At the r2SCAN level, a neutral Cu vacancy in Na2Cu2TeO6 (C2/m) (33-atom cell, from the pure elements) shows a defect formation enthalpy ΔHf of 2.52 eV.
At the r2SCAN+D3(BJ) level, GeO₂ (001) (No. 12) (thickness t = 19.2 Å) shows an E_vac − E_VBM of 7.80 eV.
According to PBEsol, a 2D form of ordered GeS₀.₅Se₀.₅ (No. 26) (2 ML) has a harmonic average of the effective mass of holes over crystal directions of 0.433 m₀.
According to PBE, the (010) surface of PdNiSi2 (P21/m) (3.4 Å film) has a work function φ of 4.53 eV.
At the PBE+D3(BJ) level, a Si dopant on a Ga site (site 2 of 2) in GaSe (No. 187) (1-in-16 doping, with +1% equibiaxial strain parallel to (0001)) shows a lattice constant a of 3.817 Å, a c of 15.69 Å, a mean distance between the dopant and its 4 nearest neighbours of 2.401 Å and a per-atom volume change ΔV/V0 of -0.626 %.
At the PBE level, the (11-20) surface of InBP2 (P3m1) (7.3 Å film) shows a mean nearest-neighbour distance of 2.100 Å, a film thickness (nucleus to nucleus) of 6.394 Å and a minimum distance between any two atoms of 1.909 Å.
According to RPBE, ordered Hg₀.₅Zn₀.₅S₀.₅Se₀.₅ (11-20) (No. 156) (thickness t = 10.1 Å) (remark: doubtful: it includes the strain energy of another functional's geometry) has a surface energy σ of 0.08 J m-2.
At the HSE06@PBE level, ZnWO₄ (001) (No. 13) (thickness t = 5.0 Å) shows an E_vac − E_VBM of 9.10 eV.